First-principles data

reaction MoO2I2* + H* → MoO2I* + HI* on the Mo(111) surface | r²SCAN+rVV10//rev-vdW-DF2 (remark: the same calculation in rev-vdW-DF2 missed its lab check; a bond is so stretched that an adsorbate may be little more than its pieces; no saddle, and the path may rise further; the top lies below the separated reactants or products) | E_max(proposed path) − ΣE(separately adsorbed reactants): 2.32 eV